First-principles data

gaseous dicarbonyl(cyclopentadienyl)(ethyl)ruthenium (RuCpEt(CO)2), C atom (bonded to 2 H, C and Ru), molecule in isolation | PBEsol ΔSCF on r2SCAN+rVV10 geometries (remark: its lab check passed, but lacked some of these elements) | C 1s CEBE (vs. vacuum, calibrated to one measured line): 289.60 eV | EB(C 1s) − EB(C 1s of C bonded to 4 H in gas-phase CH4): -1.24 eV